Simulation summary

Calculations on Mg6CoNiAu4 [I4/mmm, no. 139] with DFT-PBEsol (remark: doubtful: it relaxed to a cell whose proportions differ from the given one's by over 8%) yield a net moment of 0.05 μB per atom.